{"formula": "tetragonal RaAu2F12", "sg": "P-4m2", "xc": "r2SCAN+rVV10", "CBM effective mass [m_e]": 1.60}
{"formula": "rhombohedral SrNiCuIn", "sg": "R3m", "xc": "r2SCAN meta-GGA", "Sr-4d N(EF) per eV per Sr atom": 0.32, "Ni-3d N(EF) per eV per Ni atom": 0.58, "Cu-3d N(EF) per eV per Cu atom": 0.10, "In-5s N(EF) per eV per In atom": 0.039, "In-5p N(EF) per eV per In atom": 0.64}
{"formula": "orthorhombic ErCoSn", "sg": "Pnma", "xc": "r2SCAN meta-GGA", "total magnetic moment without the 4f contribution [μB per formula unit]": 0.00}
{"formula": "orthorhombic Ac2(CN2)NCl", "sg": "Cmmm", "xc": "r2SCAN meta-GGA", "n-type DOS effective mass [m_e]": 1.2, "effective DOS Nc (T = 300 K) [per cm³]": 3.3e+19, "CB1–CB2 separation [eV]": 0.68, "effective mass of a hole (m*h) [m_e]": 1.6, "hole density-of-states effective mass [m_e]": 1.9, "effective density of states in the valence band at 300 K [per cm³]": 6.7e+19}
{"formula": "cubic Rb2NaCoH6", "sg": "Fm-3m", "xc": "r2SCAN meta-GGA", "atomic volume [Å^3/atom]": 13.4}
{"formula": "rhombohedral Cs8Au3HBr4", "sg": "R-3m", "xc": "r2SCAN+rVV10", "mean atoms-in-molecules (AIM) basin volume for Cs [Å^3]": 41.2, "mean atoms-in-molecules (AIM) basin volume for Au [Å^3]": 50.0, "mean atoms-in-molecules (AIM) basin volume for H [Å^3]": 28.0, "mean atoms-in-molecules (AIM) basin volume for Br [Å^3]": 48.2}
{"formula": "monoclinic AgHgPuO5", "sg": "C2/c", "xc": "r2SCAN meta-GGA", "mh* (8° from a) [m_e]": 2.8, "effective mass of holes at 8° to the ab-plane normal [m_e]": 4.4, "effective mass of holes in the b direction [m_e]": 5.9}
{"formula": "monoclinic Nb2IrSi2", "sg": "C2/m", "xc": "r2SCAN meta-GGA", "imaginary part of the interband dielectric function at 3 eV": 18, "imaginary part of the interband dielectric function at 5 eV": 10}
{"formula": "BaCaPd2Al4", "sg": "Amm2", "xc": "r2SCAN meta-GGA", "bulk elastic modulus [GPa]": 55}
{"formula": "triclinic Co3(SeO3)3·H2O", "sg": "P-1", "xc": "r2SCAN+U", "elastic constant C44 [GPa]": 22.7, "elastic constant C55 [GPa]": 26.5, "elastic constant C66 [GPa]": 22.2, "elastic constant C14 [GPa]": -3.2, "elastic constant C15 [GPa]": -0.4, "elastic constant C16 [GPa]": -1.8}
{"formula": "orthorhombic Y5Ga2Sb2", "sg": "Cmce", "xc": "r2SCAN+rVV10", "ρλ product along the least favorable axis [×10⁻¹⁶ Ω m²]": 122, "degree of transport spin polarisation [%]": 80}
{"formula": "tetragonal ScRh2PtB", "sg": "P4/mmm", "xc": "r2SCAN meta-GGA", "plasma energy [eV]": 1.17, "√⟨v_F²⟩ [×10⁵ m/s]": 4.30, "figure of merit ρ0λ [×10⁻¹⁶ Ω m²]": 164, "ħω_p,min [eV]": 0.93, "maximum plasma frequency [eV]": 1.28, "resistivity–mean free path product along the best axis [×10⁻¹⁶ Ω m²]": 133}